| compound | space group | theory | shear modulus [GPa] | Young's modulus [GPa] |
|---|---|---|---|---|
| silver metasilicate | P2₁2₁2₁, orthorhombic | r2SCAN meta-GGA | 20 | 56 |
| Fe₂Co | I4/mmm, tetragonal | r2SCAN meta-GGA | 105 | 268 |
| Mo₃C₂ | C2/m, monoclinic | r2SCAN meta-GGA | 151 | 378 |
| Ti₄B₂N₃ | P3̄m1, trigonal | r2SCAN meta-GGA | 211 | 506 |
| RbInP | C2/m, monoclinic | r²SCAN+rVV10 | 22 | 53 |
| K₂NaTeSe₂Cl | Amm2, orthorhombic | r²SCAN+rVV10 | 8 | 22 |
| Fe2CoIr | P4/mmm | r2SCAN meta-GGA | 103 | 268 |
| Fe₃Pd₂ | P4/mmm, tetragonal | r2SCAN meta-GGA | 54 | 146 |
| TaCuSi | I4/mmm, tetragonal | r2SCAN meta-GGA | 107 | 274 |
| Zn₉Ga₄Te₁₁ | Pm, monoclinic | r²SCAN+rVV10 | 25 | 65 |
| Bi₂O(SeO₄)₂ | C2/m, monoclinic | r2SCAN meta-GGA | 16 | 42 |
| LiBiSnTe3 | Imm2 | r²SCAN+rVV10 | 23.2 | 58.1 |
| Sc₂HfTaOs₄ | P4/mmm, tetragonal | r2SCAN meta-GGA | 121 | 309 |
| Ni₁₅O₁₆ | P1̄, triclinic | r2SCAN meta-GGA | 92 | 240 |
| Be₂GeS₄ | P4̄2m, tetragonal | r2SCAN meta-GGA | 52 | 126 |
| BaTc₂B₂ | I4/mmm, tetragonal | DFT (PBEsol) | 35 | 94 |
| NiTaO₄ | I4₁md, tetragonal | r²SCAN+U | 91 | 235 |
| In₇B₆Se₆ | R3̄, rhombohedral | r2SCAN meta-GGA | 8 | 18 |
| Hf₂Zr₂Os₂PdPtSb₄ | R3m, rhombohedral | r2SCAN meta-GGA | 69 | 179 |
| quartz-type aluminum arsenate | - | r2SCAN meta-GGA | 27 | 64 |
| GeNbOBr₅ | Cm, monoclinic | r2SCAN meta-GGA | 5 | 13 |
| Co3Pt | I4/mmm | r2SCAN meta-GGA | 85 | 224 |
| BaSnIr₂O₆ | C2/m, monoclinic | r2SCAN meta-GGA | 44 | 114 |
| Ca2CrRe2O12 | C2/c | r2SCAN meta-GGA | 24 | 62 |